Task: estimate the MACE-MPA-0 (machine-learned potential) result for chalcopyrite As2CdGe(110) (4.2 Å film).
Answer: surface energy per unit area 0.41 J/m2

Task: estimate the PET-MAD-S 1.6 (machine-learned potential) result for GeMgN2(11-20) in P3m1, trigonal (9.6 Å film).
Answer: surface energy per unit area 1.25 J/m2

Task: estimate the PBE+D3 result for the (010) surface of BGaAlP3 in Imm2 (5.4 Å film) (remark: doubtful: it includes the strain energy of another functional's geometry).
Answer: surface energy per unit area 1.13 J/m2

Task: estimate the GGA-PBE result for GaMgO4Sc(11-20) in R3m, rhombohedral (4.9 Å film) (remark: doubtful: it includes the strain energy of another functional's geometry).
Answer: surface energy per unit area 1.28 J/m2

Q: What does SCAN give for Si2Sr(001) in P4332, cubic (4.9 Å film) (remark: doubtful: it includes the strain energy of another functional's geometry)?
A: The surface energy per unit area is 0.92 J/m2.

Task: estimate the GGA-PBEsol result for AsClMg2(11-20) in R3m, rhombohedral (4.4 Å film).
Answer: surface energy per unit area 0.33 J/m2

Q: What does DFT-LDA give for the (110) surface of bcc Fe in Im-3m (13.8 Å film) (remark: doubtful: it includes the strain energy of another functional's geometry)?
A: The surface energy per unit area is 3.31 J/m2.
In the lab, Fe (Im-3m) shows a mean surface energy of 2.1 J/m² (generally measured just below the melting point).

Q: What does SevenNet-0 (machine-learned potential) give for O4RuTa(100) in Cmmm, orthorhombic (6.4 Å film)?
A: The surface energy per unit area is 1.18 J/m2.

Q: What does PET-OMat-S (machine-learned potential) give for the (110) surface of cristobalite-like GeSe2 in I-42d (6.1 Å film)?
A: The surface energy per unit area is 0.37 J/m2.

Task: estimate the PET-MAD-S 1.6 (machine-learned potential) result for rhombohedral GeTe(11-20) (8.4 Å film).
Answer: surface energy per unit area 0.27 J/m2

Task: estimate the GGA-PBEsol result for the (10-10) surface of NiAs-type VP in P63/mmc (8.0 Å film).
Answer: surface energy per unit area 1.90 J/m2

Task: estimate the vdW-DF-cx result for the (010) surface of SnSi2CGe2 in Imm2 (3.8 Å film) (remark: doubtful: it includes the strain energy of another functional's geometry).
Answer: surface energy per unit area 0.91 J/m2

Q: What does PET-MAD-S 1.6 (machine-learned potential) give for Na3As-type Na3P(0001) (13.2 Å film)?
A: The surface energy per unit area is 0.38 J/m2.

Q: What does r²SCAN give for HLi(001) in Fm-3m, cubic (10.1 Å film)?
A: The surface energy per unit area is 0.38 J/m2.

Task: estimate the PET-OMAD-S (machine-learned potential) result for alpha-CNb2(100) in Pnma, orthorhombic (21.7 Å film).
Answer: surface energy per unit area 2.97 J/m2

Q: What does GGA-PBE give for GaN3Sc2(001) in I4/mmm, tetragonal (6.6 Å film) (remark: doubtful: it includes the strain energy of another functional's geometry)?
A: The surface energy per unit area is 0.91 J/m2.